Simulation summary

tetragonal MnCo2Pd9 in P4/mmm, no. 123 was studied in PBEsol, where its density equals 11.23 g/cm³, its mean distance to the nearest neighbour equals 2.688 Å, its lattice constant a equals 3.815 Å, its lattice constant c equals 11.48 Å and its mean distance from the Pd site to its 12 nearest neighbours equals 2.701 Å. Within r²SCAN+D3(BJ), hexagonal cadmium selenide is found to have a density of 5.581 g/cm³, a mean distance to the nearest neighbour of 2.643 Å, a lattice constant a of 4.319 Å, a lattice constant c of 7.050 Å and a shortest distance from Cd to another atom of 2.643 Å. When CdSe (P63mc) is measured, the density is 5.74 g/cm³ (300 K) and a = 4.3, c = 7.01 Å (wurtzite, 300 K). Within r²SCAN, Y2Ag4In3 in P-3m1 is found to have a density of 8.142 g/cm³, a mean distance to the nearest neighbour of 2.952 Å, a lattice constant a of 4.929 Å, a lattice constant c of 9.245 Å and a mean distance from the Ag site to its first shell of neighbours of 3.146 Å. orthorhombic Li7Cu in Fmmm, no. 69 was studied in r²SCAN, where its density equals 1.325 g/cm³, its mean distance to the nearest neighbour equals 2.759 Å, its lattice constant a equals 5.911 Å, its lattice constant b equals 8.000 Å, its lattice constant c equals 11.88 Å and its mean distance from the Li site to its 12 nearest neighbours equals 2.934 Å. monoclinic Sr5O4Se in C2/m, no. 12 was studied in HSE06, where its density equals 4.709 g/cm³, its mean distance to the nearest neighbour equals 2.574 Å, its lattice constant a equals 12.35 Å, its lattice constant b equals 3.748 Å, its lattice constant c equals 9.886 Å and its β of the conventional cell equals 116.4 °. Within r²SCAN, trigonal Al3NP2 in P3m1, no. 156 is found to have a density of 2.578 g/cm³, a mean distance to the nearest neighbour of 2.129 Å, a lattice constant a of 3.609 Å and a lattice constant c of 8.959 Å. trigonal SrIrRhO6 in P-31m, no. 162 was studied in r²SCAN, where its density equals 6.373 g/cm³, its mean distance to the nearest neighbour equals 2.014 Å, its lattice constant a equals 5.260 Å and its lattice constant c equals 10.41 Å. Within r²SCAN+D3(BJ), hexagonal AlIn5N5As in P-6m2, no. 187 is found to have a density of 6.199 g/cm³, a mean distance to the nearest neighbour of 2.149 Å, a lattice constant a of 3.812 Å, a lattice constant c of 15.88 Å and a mean distance from the In site to its 3 nearest neighbours of 2.201 Å. Within PBEsol, trigonal Mg4Ta2O9 in P3, no. 143 is found to have a density of 6.063 g/cm³, a mean distance to the nearest neighbour of 1.947 Å, a lattice constant a of 5.183 Å and a lattice constant c of 14.20 Å. rhombohedral RbLi2YCl6 in R-3, no. 148 was studied in PBEsol, where its density equals 2.349 g/cm³, its mean distance to the nearest neighbour equals 2.612 Å, its lattice constant a equals 6.483 Å, its lattice constant c equals 23.36 Å and its mean distance from the Y site to its 6 nearest neighbours equals 2.617 Å. triclinic C42F28 in P-1, no. 2 was studied in HSE06+D3, where its density equals 1.981 g/cm³, its mean distance to the nearest neighbour equals 1.345 Å, its lattice constant a equals 7.512 Å, its lattice constant b equals 9.161 Å, its lattice constant c equals 13.00 Å and its mean distance from the F site to its first shell of neighbours equals 1.332 Å. Within r²SCAN, cubic chromium monosilicide in P2_13, no. 198 (-1.5% biaxial strain in the (110) plane) is found to have a density of 5.730 g/cm³, a mean distance to the nearest neighbour of 2.272 Å, a shortest distance from Cr to its first shell of neighbours of 2.261 Å, a longest distance from Cr to its first shell of neighbours of 2.829 Å and a strain normal to the (110) plane of 1.050 %. As measured, unstrained CrSi (cubic, P213) has a density of 5.43 g/cm³ (theoretical density).